r2SCAN gives CuTi4S8 (R-3m) a lightness in the CIE L*a*b* color space of 67, a CIELAB a* (+ red, − green) of -2, a b* coordinate in CIELAB colour space of 8 and a CIELAB chroma C* of 8. r2SCAN predicts that BaAu2Si2 (I4/mmm) has a calculated E_gap of 0.00 eV. r2SCAN predicts that Y2NiSi3 (P6/mmm) has an Y 4d contribution to N(E_F) in states per eV per Y atom of 0.61, a Ni 3d contribution to N(E_F) in states per eV per Ni atom of 0.37 and a Si 3p contribution to N(E_F) in states per eV per Si atom of 0.13. r2SCAN predicts that AcRuOsSi2 (I-4m2) has a minimum osmium–silicon bond distance d_min of 2.38 Å, a minimum ruthenium–silicon bond distance d_min of 2.38 Å and a minimum actinium–ruthenium bond distance d_min of 3.37 Å. r2SCAN gives La5Rh2Ag (I4/mcm) a ρλ along the worst axis of 25.9 ×10⁻¹⁶ Ω m² and a transport spin polarization P_t of -4 %. r2SCAN+rVV10 predicts that C14H15NO2 (P-1) has an electron mass 11° off the ab-plane normal of 2.3 m_0, a m_e* (19° from [1−10]) of 2.7 m_0 and an electron mass 20° off the a-axis of 7.4 m_0. r2SCAN+rVV10 predicts that NiSnTe4 (P2/m) has a width of the hyperbolic frequency range of 0.00 eV and an average interband ε₂ between 800 and 2500 nm of 42. r2SCAN predicts that V12IrSn3 (Pmmm) has an electronic DOS at the Fermi energy of 0.89 per eV per atom.